First-principles data

dried non-crystalline SiO2 with strained, surface-exposed Si and free OH at an areal density of 1.4 nm⁻², F atom (in BF2; bonded to B; one of 2 alike) of reacted BF3 (split into BF2 (on O) and F (on Si)), adsorbed at an areal density of 0.69/nm² by r2SCAN+rVV10 (remark: one small patch, and a learned potential made the glass; the surface is metastable, as it has a lower form; other products may be lower) -> bond length F-B 1.32 Å, height above the adsorbate-free surface's top heavy atom -0.9 Å